First-principles data

With HSE06 on r²SCAN geometries, we obtain for a Ga atom (bonded to 4 O at 1.83 to 1.86 Å) (the higher in coupling of 2 such) in amorphous In-Ga-Zn-O (In:Ga:Zn = 1:3:2) (defect-free, quenched sample 2) (remark: such values missed their lab check; a learned potential made the glass) a ⁷¹Ga quadrupolar coupling constant C_Q of 20.3 MHz.

With r²SCAN with semicore states, we obtain for a Ga atom (bonded to 4 O at 1.78 to 1.91 Å) in amorphous In-Ga-Zn oxide (In:Ga:Zn = 1:3:6) (defect-free, quenched sample 2) (remark: such values missed their lab check; a learned potential made the glass) a ⁷¹Ga quadrupolar coupling constant C_Q of 19.1 MHz.

With r2SCAN meta-GGA, we obtain for a Ga atom (bonded to 4 O; 3.84 Å from the defect) at an O vacancy (charge +2; the missing O was bonded to 2 In and 2 Zn; nearest metals Zn at 1.7 Å, In at 2.6 Å, Ga at 3.0 Å, Zn at 3.1 Å and Zn at 3.2 Å) in amorphous In-Ga-Zn oxide (In:Ga:Zn = 1:1:2) (remark: such values missed their lab check; a learned potential made the glass; includes a lasting rearrangement of the glass) a ⁷¹Ga quadrupolar coupling constant C_Q of -23.3 MHz and an asymmetry parameter of the nuclear quadrupole interaction of 0.65.

Calculations on a Ga atom (bonded to 4 O; 3.38 Å from the defect) at an O vacancy holding two H (charge +2; as one H on metal and a hydroxyl; the missing O was bonded to 2 In and 1 Zn; nearest metals In at 2.0 Å, In at 2.3 Å, Zn at 2.7 Å, Ga at 3.4 Å and Ga at 3.6 Å) in glassy InGaZnO4 with LAK on r²SCAN geometries (remark: such values missed their lab check; a learned potential made the glass; the structure isn't a minimum in HSE06; the sign means little, as η is near 1) yield a ⁷¹Ga quadrupolar coupling constant C_Q of 13.5 MHz.

With r2SCAN meta-GGA, we obtain for a Ga atom (bonded to 4 O at 1.81 to 1.88 Å) (the lower in coupling of 2 such) in amorphous In-Ga-Zn-O (In:Ga:Zn = 4:1:1) (defect-free, quenched sample 2) (remark: such values missed their lab check; a learned potential made the glass) a ⁷¹Ga quadrupolar coupling constant C_Q of 14.1 MHz and an asymmetry parameter of the nuclear quadrupole interaction of 0.48.

With LAK on r²SCAN geometries, we obtain for a Ga atom (bonded to 5 O; 2.64 Å from the defect) at interstitial H (charge +1; as a hydroxyl; nearest metals Ga at 2.3 Å, Ga at 2.6 Å, Ga at 2.6 Å, Ga at 2.7 Å and Ga at 2.9 Å) in amorphous In-Ga mixed oxide with a molar In-to-Ga ratio of 1:5 (remark: such values missed their lab check; a learned potential made the glass) a ⁷¹Ga quadrupolar coupling constant C_Q of -16.4 MHz.

Calculations on a Ga atom (bonded to 4 O; 3.03 Å from the defect) at an O vacancy holding one H (charge +1; as H on metal; the missing O was bonded to 4 Ga; nearest metals Ga at 1.8 Å, Ga at 2.0 Å, Ga at 2.2 Å, Ga at 2.2 Å and Ga at 3.3 Å) in amorphous In-Ga mixed oxide with a molar In-to-Ga ratio of 1:2 with HSE06 on r²SCAN geometries (remark: such values missed their lab check; a learned potential made the glass) yield a ⁷¹Ga quadrupolar coupling constant C_Q of 9.8 MHz.

Calculations on a Ga atom (bonded to 4 O at 1.83 to 1.91 Å) in amorphous In-Ga-Zn-O (In:Ga:Zn = 2:1:2) (defect-free, quenched sample 1) with HSE06 on r²SCAN geometries (remark: such values missed their lab check; a learned potential made the glass; the sign means little, as η is near 1) yield a ⁷¹Ga quadrupolar coupling constant C_Q of -15.3 MHz.

Calculations on a Ga atom (bonded to 4 O; 3.70 Å from the defect) at an O vacancy holding one H (charge -1; as H on metal; the missing O was bonded to 3 Ga; nearest metals Ga at 1.5 Å, Ga at 1.7 Å, Ga at 1.9 Å, Ga at 3.3 Å and Ga at 3.5 Å) in amorphous Ga-Zn mixed oxide with a molar Ga-to-Zn ratio of 5:1 with LAK on r²SCAN geometries (remark: such values missed their lab check; a learned potential made the glass; metals trap two of the electrons, and in HSE06 such forms are almost never as stable as charge +1) yield a ⁷¹Ga quadrupolar coupling constant C_Q of 28.0 MHz.

Calculations on a Ga atom (bonded to 5 O; to 4 O without the defect; 3.28 Å from the defect) at an O vacancy holding one H (charge -1; as H on metal; the missing O was bonded to 2 In and 1 Zn; nearest metals In at 1.7 Å, In at 2.1 Å, Zn at 2.1 Å, In at 3.4 Å and In at 3.5 Å) in amorphous In-Ga-Zn-O (In:Ga:Zn = 4:2:3) with r2SCAN meta-GGA (remark: such values missed their lab check; a learned potential made the glass; metals trap two of the electrons, and in HSE06 such forms are almost never as stable as charge +1; the sign means little, as η is near 1) yield a ⁷¹Ga quadrupolar coupling constant C_Q of 17.3 MHz and an asymmetry parameter of the nuclear quadrupole interaction of 0.99.

Calculations on a Ga atom (bonded to 5 O; to 4 O without the defect; 2.39 Å from the defect) at interstitial H (charge -1; as a hydroxyl; nearest metals Ga at 2.4 Å, Zn at 2.6 Å, Ga at 2.6 Å, Ga at 2.6 Å and In at 2.9 Å) in amorphous In-Ga-Zn-O (In:Ga:Zn = 2:1:1) with LAK on r²SCAN geometries (remark: such values missed their lab check; a learned potential made the glass; the structure isn't a minimum in HSE06; metals trap two of the electrons, and in HSE06 such forms are almost never as stable as charge +1; includes a lasting rearrangement of the glass) yield a ⁷¹Ga quadrupolar coupling constant C_Q of 22.4 MHz.

Calculations on a Ga atom (with a share of the trapped electrons; neighbours O at 1.87, 1.91 and 1.93 Å; nearest metal In at 2.68 Å; 1.56 Å from the defect) at an O vacancy holding one H (charge -1; as H on metal; the missing O was bonded to 3 In and 1 Ga; nearest metals Ga at 1.6 Å, In at 1.7 Å, In at 2.3 Å, In at 2.5 Å and Ga at 3.7 Å) in amorphous In-Ga-Zn-O (In:Ga:Zn = 3:2:1) with LAK on r²SCAN geometries (remark: such values missed their lab check; a learned potential made the glass; it may ionize in a larger cell; metals trap two of the electrons, and in HSE06 such forms are almost never as stable as charge +1) yield a ⁷¹Ga quadrupolar coupling constant C_Q of -21.5 MHz and an asymmetry parameter of the nuclear quadrupole interaction of 0.30.